Calculated properties

crystal & symmetry & theory & MgPtSb–MgAuSb mixing energy (F-43m endmembers as reference) [meV atom⁻¹] \\
\hline
Mg$_4$PtAu$_3$Sb$_4$ & P-43m & LDA & -26.96 \\